ZnIn2O4 (P4122), temperature: 300
functional: DFT-r2SCAN
lattice thermal conductivity along [001] at room temperature obtained by solving the BTE with r2SCAN force constants: 10.44 W m⁻¹ K⁻¹

ScTi4N5 (R-3m)
functional: DFT-r2SCAN
enthalpy of formation: -2.00 eV per atom